First-principles data

At the PET-OMat-S (machine-learned potential) level, Zr2MoGe6 in C222 shows a bulk modulus of 124 GPa.
According to PET-OMAD-S (machine-learned potential), BiInSb2Te6 in C2 (C2 configuration, 58% heteroatomic pairs) has a bulk modulus of 47 GPa.
At the DFT-HSE06 level, LaTiNbO6 in P-31c shows a bulk modulus of 152 GPa.
According to MACE-MPA-0 (machine-learned potential), Ca2ZnSO6 in R-3 has a bulk modulus of 143 GPa.
At the DFT-r2SCAN level, BaCdPCl in R3m (in the unit cell of BaSrPCl) shows a bulk modulus of 11 GPa.
According to PET-OMat-S+D3(BJ) (machine-learned potential), ScIn3Se4Te2 in Cm has a bulk modulus of 35 GPa.
At the PET-OMat-S (machine-learned potential) level, PbGe3 in I-42d shows a bulk modulus of 47 GPa.
At the MACE-MPA-0 (machine-learned potential) level, Sm3InO in Pm-3m shows a bulk modulus of 78 GPa.
According to MACE-MPA-0 (machine-learned potential), Sr2Rh4NiP3 in P-4m2 has a bulk modulus of 130 GPa.
At the MACE-MPA-0+D3(BJ) (machine-learned potential) level, C4H20B4F2N2O6 in P-1 (at 3 GPa) shows a bulk modulus of 20 GPa.
According to N12, BeCu3S4 in P-43m has a bulk modulus of 96 GPa.
According to DFT-PBEsol, Zr4Ti2VBi in Amm2 has a bulk modulus of 106 GPa.